[vdW-DF-cx] RhSn₂ [Fm3̄m, No. 225]: lowest optical phonon frequency at Γ (imaginary shown as negative) = 144.5 1/cm
[MS1] SnSiC [P-3m1]: E_f = 0.64 eV atom⁻¹
[r2SCAN] RbKAuAs [Ama2]: relative energy vs. the P21/m polymorph = 3.31 meV atom⁻¹
[PBEsol] Ag₂In [C2/m, No. 12], cell parameters taken from Mg₂In (remark: doubtful): average Fermi velocity = 11.09 10⁵ m/s
[PBEsol] ZrZn₂Si [P4/mmm, No. 123]: bulk elastic modulus = 122 GPa
[r2SCAN] MgCdCa₂O₄ [R3m, No. 160]: conduction-band effective mass = 0.38 m0
[evGW0@PBEsol] Te₂Se [P6₃mc, No. 186], ε_[11̄00] = +1%, uniaxial: calculated energy gap = 0.64 eV
[MS1] Fr₂KYI₆ [Fm3̄m, No. 225]: E_f = -1.69 eV atom⁻¹
[PBEsol] Pt₅AgP [P4/mmm, No. 123]: DOS near E_F (about ±0.2 eV) = 0.744 states/eV per atom
[PBEsol] Li2Ca2BrCl5 [P1]: polycrystalline transverse sound velocity = 2.220 km s⁻¹, elastic Debye temperature θ_D = 258.2 K
[HSE06] Nb2Mo3N5 [P-6m2]: DOS near E_F (about ±0.2 eV) = 0.318 states/eV per atom
[PBEsol] ordered Si₀.₅Ge₀.₅ [P2₁, No. 4]: cell volume per atom = 19.0 A^3/atom
[rSCAN] Cs₄Ca₄SbPAs₂ [I4mm, No. 107] (remark: doubtful: it includes the strain energy of another functional's geometry): E_f = -0.99 eV atom⁻¹
[r2SCAN] ilmenite-type NaMnCl₃, -1.5% equibiaxial strain in (112̄0): magnetization M = 1.00 μB/atom
[PBEsol+SOC] Hf₃VP₄ [P3m1, No. 156], cell parameters taken from Hf₃TiP₄: magnetization M = 0.05 μB/atom
[AM05] In₃Ga₂As₂P₃ [R3m, No. 160] (remark: doubtful: it includes the strain energy of another functional's geometry): E_f = -0.23 eV atom⁻¹
[HSE06] HgCd₄Se₄Te [Imm2, No. 44], cell parameters taken from HgZn₄Se₄Te: avg. NN distance r_NN = 2.533 Å, average of the 4 shortest interatomic distances from the Cd site = 2.553 Å
[rVV10] Bi₂STeI₂ [P3m1, No. 156] (remark: without LO-TO splitting): maximum zone-center phonon frequency (no LO-TO splitting) = 213 1/cm
[PBEsol] Ca₂PtPd [Fm3̄m, No. 225]: calculated energy gap = 0.00 eV
[r²SCAN+D3(BJ)] Lu₂PbI₂ [R3̄m, No. 166], -0.75% equibiaxial strain in (0001): strain energy per atom = 1.000 meV atom⁻¹, average in-plane stress (tensile positive) = -0.602 GPa
[TASK] CoAl4As4Se [R3m]: largest atomic spin magnetic moment = 2.497 Bohr magnetons
[HSE06] BeCd₃SeTe₃ [Cm, No. 8], cell parameters taken from BeZn₃SeTe₃: calculated direct band gap = 1.926 eV
[LDA] hexagonal close-packed Pb, starting from the C2/m structure: bulk elastic modulus = 53 GPa; vs experiment: bulk modulus 46.63 GPa (hcp, high-pressure phase, extrapolated to zero pressure, diamond anvil XRD)
[r2SCAN] ordered Ba₀.₇₅Ca₀.₂₅ [Fm3̄m, No. 225], cell parameters taken from Ba₃Sr: DOS near E_F (about ±0.2 eV) = 1.619 states/eV per atom, orientationally averaged unscreened plasma frequency = 1.554 eV, ⟨ρλ⟩ (orientational average) = 49.32 10⁻¹⁶ Ω m²
[HSE06] Ca₂HfZrSbP₃ [Pm, No. 6], +0.5% equibiaxial strain in (001): calculated energy gap = 0.00 eV
[HSE06] InGa4N3As2 [R3m]: cell volume per atom = 16.4 A^3/atom
[rVV10] ZrSn2S4Se2 [Cm]: calculated direct band gap = 0.424 eV
[rVV10] GaTeH [P-1] (remark: without LO-TO splitting): maximum zone-center phonon frequency (no LO-TO splitting) = 4246 1/cm
[mBEEF] SnHfO₃ [R3m, No. 160]: cell volume per atom = 14.2 A^3/atom
[SG4] CaYPd₂ [P4/mmm, No. 123]: DOS near E_F (about ±0.2 eV) = 0.489 states/eV per atom, average Fermi velocity = 5.927 10⁵ m/s
[r2SCAN] MgHfPd₂ [Fm3̄m, No. 225], +3% equibiaxial strain in (111): cell volume per atom = 17.6 A^3/atom
[PET-MAD-S 1.6 (machine-learned potential)] La2AgIn3 [P3m1], at 3 GPa (remark: without LO-TO splitting): maximum zone-center phonon frequency (no LO-TO splitting) = 170 1/cm